r2SCAN+rVV10 predicts that La$_{2}$NiBi$_{4}$ (P$\bar{4}$m2, no. 115) has an ε$_{2}$ at 3 eV excluding the intraband (Drude) term of 13 and an ε$_{2}$ at 5 eV excluding the intraband (Drude) term of 8.4.